Simulation summary

| compound | space group | system | method | remark | result |
|---|---|---|---|---|---|
| ruthenium aluminide | Pm-3m, #221 | vacancy-mediated Ti diffusion, substituting for Al, as a complex with a vacant Al site | PBEsol on r²SCAN geometries | the same calculation in r2SCAN missed its lab check; the vacancy wasn't relaxed in its final electronic state | activation energy of diffusion at a fixed vacancy concentration 3.40 eV |
| amorphous HfO2 on monolayer WSe2 | - | Hf atom (bonded to 7 O at 2.07 to 2.36 Å; 6.6 Å into the amorphous HfO2 from the interface) in a stack | r²SCAN ΔSCF on HSE06+D3(BJ) geometries | atoms' shifts narrowly missed their lab check; one small model of the interface; the frozen core made Hf's shifts 21% too large in test molecules | core-level Hf 4f binding-energy shift (relative to the mean line inside the amorphous HfO2) 0.22 eV |
| bond-breaking step HCOOH* → COOH* + hydrogen adatom on rhodium (111) with a preadsorbed CO density of 9.9 nm⁻² | - | slab cell with a surface area of 1.01 nm² | harmonic transition-state theory on r²SCAN+rVV10//rev-vdW-DF2 | the same calculation in rev-vdW-DF2 missed its lab check on clean surfaces' barriers; the slab's lower magnetic state isn't used | log10 of the forward rate constant in s⁻¹ (200 °C) 0.8; log10 of the forward rate constant in s⁻¹ (300 °C) 2.7; log10 of the forward rate constant in s⁻¹ (400 °C) 4.1; log10 of the backward rate constant in s⁻¹ (300 °C, per site at unit coverages) 4.6; log10 of the reaction probability per collision from the gas (300 °C, if the layer doesn't block it) -4.4 |
| tantalum | Im-3m, #229 | vacancy-mediated Si diffusion, substituting for Ta, as a complex with a vacant Ta site | RPBE on r²SCAN geometries | not checked against measurements | migration barrier (in all three dimensions) 0.85 eV; top of the highest hop in which the guest moves (above the lowest guest-vacancy pair) 0.68 eV; solute-vacancy binding energy (positive if they attract) 0.55 eV |
| a-Si3N4 with 4.3 NH2 sites/nm² and 4.3 NH sites/nm² | - | band of the bend of NH bonded to two Si (the 3rd highest in wavenumber of 3 such; one mode per cell), 1.2 nm² per periodic cell | r²SCAN+rVV10 | such values missed their lab check in r2SCAN+rVV10; one small patch, and a learned potential made the glass | harmonic wavenumber 988 cm-1; harmonic wavenumber with D in place of H 787 cm-1 |
| zincblende gallium arsenide | - | Hf substituting for Ga (HfGa), charge +1, atom: Ga with 4 As at 2.44 to 2.48 Å, 4.1 Å from the defect | HSE06 ΔSCF on r²SCAN geometries | such values missed their lab check, which had only other elements; one k-point can split like atoms by about 0.3 eV | core-level Ga 2p binding-energy shift (relative to the perfect crystal) 0.28 eV |
| α-quartz SiO2(0001) with 9.7 geminal silanols per nm², after adsorbing 1.4 HF per nm² | - | 1.44 nm² cell | r²SCAN+rVV10 | - | mean Bader charge (added F bonded to 1 Si) -0.87 e; mean F-Si bond length (added F bonded to 1 Si) 1.582 Å |
| amorphous HfO2 surface with an OH density of 6.7 nm⁻² | - | reaction O-H* + Hf(OtBu)4 → O-Hf(OtBu)3* + tBuOH (Hf(OtBu)4 = tetrakis(tert-butoxo)hafnium) at a full inhibitor layer of acetylacetone (enol) (bound by Hacac + OH* → C5H7O2* + H2O; 3.3 per nm²), less one molecule per cell,, 1.19 nm² surface unit cell, gas-phase pressure of 10 Pa | transition-state theory on rev-vdW-DF2//r²SCAN+rVV10 | not checked against measurements; a surface atom is drawn up, over an unknown barrier; an unconfirmed saddle; one patch of a glass that a learned potential made; with estimated vibrations | log10 of the reverse rate constant in s⁻¹ (250 °C) 10.3; log10 of the reaction probability per collision (250 °C) -23.8 |
| amorphous Al2O3 surface with an OH density of 7.2 nm⁻² | - | reaction O-H* + Hf(MeCp)2Me(OMe) → O-Hf(MeCp)2Me* + MeOH (Hf(MeCp)2Me(OMe) = methoxo(methyl)bis(methylcyclopentadienyl)hafnium), 2.22 nm² surface unit cell, gas-phase pressure of 10 Pa | transition-state theory on optB88-vdW//r²SCAN+rVV10 | r2SCAN+rVV10 missed its lab check on sticking probabilities; a lower path may exist; includes a rearrangement of the surface; one patch of a glass that a learned potential made; the slab has a lower form; with estimated vibrations | log10 of the net rate per site in s⁻¹, ignoring competing reactions (150 °C) 4.0; log10 of the net rate per site in s⁻¹, ignoring competing reactions (250 °C) 2.9; log10 of the net rate per site in s⁻¹, ignoring competing reactions (350 °C) 1.8; log10 of the net rate per site in s⁻¹, ignoring competing reactions (450 °C) 0.9 |
| surface dissociation step H2(ad) → 2 H(ad) on molybdenum(110) with a pre-existing bromine coverage of 3.6 atoms per nm² | - | slab cell with a surface area of 1.12 nm² | rev-vdW-DF2 | not checked against measurements | reaction energy (each species adsorbed separately) -0.97 eV |
| bare TiN(100) surface | - | H2 adsorbed on a full inhibitor layer of acetylacetone (enol) (bound by Hacac → C5H7O2* + ½ H2; 3.4 per nm²), 1.78 nm² surface unit cell, gas-phase pressure of 10 Pa | transition-state theory on optB88-vdW//r²SCAN+rVV10 | r2SCAN+rVV10 missed its lab check on layers' densities and losses | log10 of the equilibrium fractional coverage by the intact molecule, ignoring reactions (250 °C) -8.7 |
| gas-phase dissociative ionization e⁻ + α-terpinene → C9H13 (SMILES C[CH]C1=CC=C(C)CC1) + CH3⁺ + 2 e⁻ | - | parent molecule: 1-isopropyl-4-methyl-1,3-cyclohexadiene | B2GP-PLYP-D3(BJ)//ωB97X-D3(BJ) | this method's mean absolute error is over its lab check's limit; spin-contaminated | thermochemical threshold energy at 0 K 12.60 eV |
| SiH(SiH3)2-SiH3 + HO2⁻ reaction in water (Si–Si bond oxidation, silicon cluster model) | - | 3 more waters included explicitly, 1 mol dm⁻³ etchant, oxidation proceeds stepwise | PBE0-D3(BJ)/SMD//B3LYP-D4 | this method missed its lab check | Gibbs energy barrier at 25 °C (largest rise from the reactants or any minimum reached first) 37.0 kJ/mol; log10 of the Eyring rate per bond in s⁻¹ (25 °C, 1 mol/L of etchant) 6.3 |
| gas-phase reaction ScCp3 + NH3 → ScCp2(NH2) + CpH | - | - | transition-state theory on PBE0-D3(BJ) | not checked against measurements; the saddle lies below the separated products; the barrier from the reactants' complex may be much higher | log10 of the rate per molecule in s⁻¹ under 100 Pa of the co-reactant (200 °C) 0.7; log10 of the rate per molecule in s⁻¹ under 100 Pa of the co-reactant (300 °C) 1.0; log10 of the rate per molecule in s⁻¹ under 100 Pa of the co-reactant (400 °C) 1.3 |
| bixbyite indium oxide | - | Re substituting for In (ReIn), ground-state structure at each charge state q | DFT-HSE06 | an unsure charge correction; not checked against measurements | relaxation volume (charge +3, Fermi level at the valence band top) 1.7 Å³; relaxation volume (charge +3, Fermi level at the conduction band bottom) 19.5 Å³ |
| initially bare a-InGaZnO4 after replacement of 1.7 O/nm² with Cl (2 Cl per O replaced) | - | reaction O(surface) + 2 HCl(g) → 2 Cl(surface) + H2O(g), 1.16 nm² slab cell | rev-vdW-DF2//r²SCAN+rVV10 | not checked against measurements; one patch of a glass that a learned potential made | mean reaction energy (from zero up to this coverage) -2.53 eV; mean reaction energy (from 0.9 per nm² up to this coverage) -2.38 eV |